When a two-dimensional crystal of GaB$_3$N$_2$P$_2$ is calculated with GW (G0W0 from r²SCAN), the theoretical direct band gap is 3.816 eV.